Within PBEsol, a neutral vacant indium site (VIn) (6-fold site) in rhombohedral In$_{4}$SnMnS$_{8}$ in R3m, #160 (28 atoms per supercell, pure elements as reference) (remark: not the ground state) is found to have a defect formation energy of 1.77 eV. Within HSE06+D3(BJ), a neutral vacant sulfur site (VS) (site 2 of 5) in monoclinic Sn$_{3}$HfS$_{5}$Se$_{3}$ in Pm, #6 (36 atoms per supercell, pure elements as reference) (remark: doubtful: it includes the strain energy of another functional's geometry) is found to have a defect formation energy of 3.40 eV. A neutral bismuth-on-tin antisite defect (BiSn) in rhombohedral BiSnFe$_{2}$O$_{6}$ in R3, #146 (40 atoms per supercell, pure elements as reference) was studied in HSE06 (remark: not the ground state; doubtful: it includes the strain energy of another functional's geometry), where its defect formation energy equals 0.26 eV. A neutral vacant nickel site (VNi) in hexagonal AlNiPdHf in P6$_{3}$mc, #186 (32 atoms per supercell, pure elements as reference) was studied in PET-OMat-S (machine-learned potential), where its defect formation energy equals 1.97 eV. A neutral interstitial copper atom (Cu$_\text{i}$) in trigonal FeRaLiF$_{6}$ in P312, #149 (27 atoms per supercell, pure elements as reference) was studied in PBEsol, where its defect formation energy equals 2.09 eV. Within r2SCAN, a neutral vacant sulfur site (VS) (site 2 of 2) in rhombohedral MnTiZr$_{2}$S$_{6}$ in R3, #146 (30 atoms per supercell, pure elements as reference) (remark: doubtful: it includes the strain energy of another functional's geometry) is found to have a defect formation energy of 3.82 eV. A neutral Cu-on-Al antisite (site 4 of 4) in CuAl7 in P4/mmm (32-atom cell, Al-rich) was studied in LDA (remark: doubtful: it includes the strain energy of another functional's geometry), where its defect formation energy equals -0.09 eV. A neutral Sn vacancy (site 1 of 2) in GeSiCSn in Pm (32-atom cell, from the pure elements) was studied in r²SCAN+SOC (remark: doubtful: it includes the strain energy of another functional's geometry), where its defect formation energy equals 0.05 eV. Within LDA, a neutral interstitial carbon atom (C$_\text{i}$) in trigonal SnPtCa in P31m, #157 (27 atoms per supercell, pure elements as reference) (remark: doubtful: it includes the strain energy of another functional's geometry) is found to have a defect formation energy of 2.20 eV. A neutral As-on-N antisite (site 2 of 3) in In6N5As in Cm (36-atom cell, from the pure elements) was studied in PBEsol, where its defect formation energy equals 1.02 eV. Within r²SCAN+rVV10, a neutral vacant carbon site (VC) in a sheet of CoC$_{4}$N$_{2}$H$_{4}$Cl$_{2}$ (26 atoms per supercell, pure elements as reference) (remark: doubtful: the reference from which the result counts may be unsound) is found to have a defect formation energy of 2.24 eV. Within PBEsol, a neutral N interstitial in In3Ga5N8 in Pm (32-atom cell, from the pure elements) is found to have a defect formation energy of 3.60 eV.